S at the Σ13 (510)[001] symmetric tilt grain boundary in fcc Cu, most stable interstitial site that displaces no host atom, one solute atom per 0.98 nm²; r2SCAN (remark: this method missed its lab check); segregation energy from a substitutional site in bulk Cu (negative if bound) -0.83 eV
Fe at the coincidence boundary between Cu (111) and Ru (0001), substituting for Cu 3.2 Å from the interface plane, one solute atom per 0.72 nm², matched at 13:12 surface cells, rotated by 16.1°, Ru strained by -2.7% and -2.7%; r2SCAN (remark: not checked against measurements; an idealized interface, with no sites tried inside the Ru); segregation energy from a substitutional site in bulk Cu (negative if bound) -0.08 eV
Ga at the Cu/TiN coincidence phase boundary with (111) planes facing each other and Ti-terminated TiN, substituting on the most compressed Cu site, one solute atom per 0.66 nm², matched at 4:3 surface cells, rotated by 30°, TiN strained by -2.4% and -2.4%; r2SCAN (remark: not checked against measurements; an idealized interface, with no sites tried inside the TiN); segregation energy from a substitutional site in bulk Cu (negative if bound) -0.02 eV